DFT results

B1 Cl2 Cs1 O3 Zn2 [R32], (0001)-plane biaxial strain: -1%
functional: HSE06 hybrid DFT
lowest optical-branch frequency at the BZ center (negative for an imaginary mode): 35.67 cm^-1